DFT results

compound & case & functional & remark & (0/-2) charge transition level above the VBM at -2% biaxial strain in the (001) plane [eV] \\
\hline
m-hafnium oxide & In–H defect pair (In$_\text{Hf}$–H$_\text{i}$), ground-state structure at each charge state q & hybrid DFT (HSE06) & the pair may not be bound; it may have changed its form; not checked against measurements & 4.431 \\